Computed values

Task: estimate the GGA-PBEsol result for the (101̄0) face of Ge₂In₃Mg₃Ni [P6̄2m] (12.5 Å thick film).
Answer: surface energy per unit area 0.68 J m-2